Computed values

According to r²SCAN+D3(BJ), NaAlH4 (Cmcm) (remark: doubtful) has a hole effective mass (harmonic mean over directions) of 1.438 m_e.

According to AM05, TaRuPtCu (Pmmm) has a heat of formation of -0.4 eV atom⁻¹.

According to DFT-PBEsol, ZrRuRh$_{2}$B (P4/mmm) has an average volume per atom of 14 Å³/atom.

According to GW (G₀W₀@r²SCAN), ordered Ca$_{2}$ZnSb$_{0.5}$As$_{0.5}$Bi (Cm) has a calculated E$_{g}$^dir of 0.950 eV.

At the PET-OMAD-S (machine-learned potential) level, Ta$_{3}$ZrW$_{2}$ (P4/mmm) (ε = +3% along [001], all other strain components zero) shows a lowest zone-centre optic mode frequency (negative when imaginary) of 60.83 1/cm.

At the DFT-PBEsol level, ordered Mg$_{0.5}$Cd$_{0.5}$GeP$_{2}$ (I-4) shows an isotropic aggregate V$_{P}$ of 5.501 km/s, a polycrystalline transverse sound velocity of 2.957 km/s and a Debye characteristic temperature from elastic data of 350.6 K.

According to PET-MAD-S 1.6 (machine-learned potential), Al$_{2}$B$_{4}$As$_{3}$Sb$_{3}$ (P3m1) has a bulk modulus B$_{0}$ of 90 GPa.

According to DFT (r2SCAN), Ga$_{2}$AlN$_{3}$ (I-4m2) (uniaxial [110] strain of -0.8%) has an E$_{strained}$ − E$_{unstrained}$ of 0.442 meV/atom and a uniaxial tensile stress (negative in compression) of -1.458 GPa.

According to r²SCAN+D3(BJ), HfSnSe$_{2}$Te$_{2}$ (P-3m1) (uniaxial [0001] strain of -1.2%) has an average volume per atom of 28 Å³/atom.

At the PET-OMat-S (machine-learned potential) level, Zr$_{2}$RuSi$_{2}$ (Immm) (uniaxial [001] strain of +0.5%) shows an average volume per atom of 17 Å³/atom.

At the DFT (r2SCAN) level, SrLa$_{2}$S$_{2}$F$_{4}$ (I4/mmm) (+0.5% biaxial strain parallel to (001)) (remark: without LO-TO splitting) shows a highest-frequency Γ mode without LO–TO splitting of 378 1/cm.

At the DFT-PBEsol level, Ca$_{2}$Pb (Fm-3m) (remark: without LO-TO splitting) shows a highest-frequency Γ mode without LO–TO splitting of 169 1/cm.

At the DFT (r2SCAN) level, Ag2CO3 (P21/m) shows a shortest O nearest-neighbour distance of 1.283 Å and a d$_{max}$ from O to its first coordination shell of 1.296 Å.

According to DFT-PBEsol, MgHgC4N4S4 (I-4) has a Debye characteristic temperature from elastic data of 129.7 K.

At the DFT-PBEsol level, Y$_{6}$BiO$_{12}$ (R-3) (uniaxial [0001] strain of -2.4%) (remark: without LO-TO splitting) shows a highest-frequency Γ mode without LO–TO splitting of 631 1/cm.

According to DFT (LDA), LaCuAs (P6$_{3}$/mmc) (in the LaAgAs lattice) has an electronic DOS in a window of about ±0.2 eV centered on the Fermi energy of 0.914 states/eV per atom.

At the GW (G₀W₀@PBE) level, half-Heusler MgPtSb (F-43m) shows a calculated bandgap of 0.0 eV.

According to WC, B$_{3}$AlP$_{2}$Sb$_{2}$ (P3m1) has an electronic DOS in a window of about ±0.2 eV centered on the Fermi energy of 0.194 states/eV per atom.

According to DFT (r2SCAN), Fr2Ag2TiTe4 (C222) has a maximum zone-centre phonon frequency ω$_{max}$ of the modelled cell of 275.4 1/cm.

According to DFT (LDA), VMnIn2 (F-43m) (remark: doubtful) has an average volume per atom of 16 Å³/atom.

At the SevenNet-0 (machine-learned potential) level, Y$_{2}$Ru$_{3}$Pt (R-3m) (remark: without LO-TO splitting) shows a highest-frequency Γ mode without LO–TO splitting of 265 1/cm.

At the DFT-PBEsol level, WPtCu (I4mm) shows a lowest zone-centre optic mode frequency (negative when imaginary) of 123.3 1/cm, a basal-plane ρ$_{e}$-ph at 300 K of 11.58 micro-ohm cm, a c-axis ρ$_{e}$-ph at 300 K of 17.96 micro-ohm cm, an electron-phonon mass enhancement parameter λ of 0.269 and an electron mean free path at 300 K of 9.869 nm.

According to DFT (r2SCAN), Mg$_{2}$TiPb (C2/m) has a unit-cell parameter a of 6.080 Å, a b lattice parameter of 6.083 Å, a c-axis lattice parameter of 4.442 Å, a ρ of 6.139 g cm⁻³, an average nearest-neighbor distance of 3.040 Å and a mean Ti–neighbor distance (12 nearest neighbors) of 3.074 Å.

At the rMS-RPBEl level, Y$_{3}$GeTe$_{2}$ (P-3m1) shows an electronic DOS in a window of about ±0.2 eV centered on the Fermi energy of 0.333 states/eV per atom.